Calculations on an O atom (neighbours Ga at 1.94 Å (which has 4 O), Zn at 2.07 Å (4 O), In at 2.08 Å (4 O), Zn at 2.18 Å (4 O)) in amorphous InGaZnO4 of low density (4.75 g/cm³) (defect-free, quenched sample 8, 1 eV broadening, energy scale calibrated to ZnO's measured peak) with r²SCAN with half a core hole (remark: not checked against measurements; a learned potential made the glass) yield a cross section at the 1st of 2 maxima in the O K-edge NEXAFS spectrum of 1.20 Mb and an O K-edge absorption cross section at the 2nd of 2 peaks of 0.66 Mb.

Calculations on an O atom (of a hydroxyl; neighbours Ga at 1.96 Å (which has 5 O), In at 2.15 Å (6 O); H at 0.995 Å; 1.0 Å from the defect) at interstitial H (charge +1; as a hydroxyl; nearest metals Ga at 2.4 Å, Ga at 2.5 Å, In at 2.5 Å, Ga at 2.8 Å and Ga at 2.9 Å) in amorphous In-Ga oxide (In:Ga = 1:5) (1 eV broadening, energy scale calibrated to ZnO's measured peak) with r²SCAN with a full core hole (remark: not checked against measurements; a learned potential made the glass) yield a cross section at the 1st of 4 maxima in the O K-edge NEXAFS spectrum of 0.96 Mb, an O K-edge absorption cross section at the 2nd of 4 peaks of 1.18 Mb, an O K-edge NEXAFS cross section at the 3rd of 4 maxima of 1.04 Mb and a σ_abs at the 4th of 4 O K-edge maxima of 0.56 Mb.

Calculations on an O atom (neighbours Ga at 1.76 Å (which has 4 O), Ga at 1.77 Å (4 O)) in amorphous oxide of In and Ga in the atomic ratio 1:2 (sample 7, generated by quenching, no defect introduced, smeared by 1 eV, energy axis anchored to the peak position measured for ZnO) with LAK with a full core hole on r²SCAN geometries (remark: not checked against measurements; a learned potential made the glass) yield a cross section at the 1st of 4 maxima in the O K-edge NEXAFS spectrum of 0.98 Mb, an O K-edge absorption cross section at the 2nd of 4 peaks of 0.50 Mb, an O K-edge NEXAFS cross section at the 3rd of 4 maxima of 0.50 Mb and a σ_abs at the 4th of 4 O K-edge maxima of 0.37 Mb.